Calculated properties

As1 Ni1 O4 Tl2 in P2₁, monoclinic | PBE+U | E_f -1.22 eV atom⁻¹
A15 Zr₃Hg | SevenNet-0 (machine-learned potential) | E_f -0.13 eV atom⁻¹
LiNbF3 in P63/mmc | LAK (remark: doubtful: it includes the strain energy of another functional's geometry) | E_f -2.39 eV atom⁻¹
Ni4N in Pm-3m | PBE | E_f 0.09 eV atom⁻¹
Al3 O6 Sc1 in Pm, monoclinic | SevenNet-l3i5 (machine-learned potential) | E_f -2.98 eV atom⁻¹
Al1 In1 N2 in I4̄2d, tetragonal | PET-OMat-S (machine-learned potential) | E_f -0.68 eV atom⁻¹
Co6 Ga2 Mn3 Sn1 in P3̄m1, trigonal | MACE-MPA-0 (machine-learned potential) | E_f -0.20 eV atom⁻¹
Cd3 Ga1 In1 O6 in R3m, rhombohedral | r2SCAN (remark: doubtful: it includes the strain energy of another functional's geometry) | E_f -1.37 eV atom⁻¹
As1 Ti1 in P6₃/mmc, hexagonal | PET-OMat-S (machine-learned potential) | E_f -0.91 eV atom⁻¹
CsMn2P2 in I4/mmm | PBE | E_f -0.52 eV atom⁻¹
K2PdO2 in Immm | PBEsol | E_f -1.09 eV atom⁻¹
Co1 Nb2 O8 Y1 in P2/c, monoclinic | PBE+U | E_f -2.87 eV atom⁻¹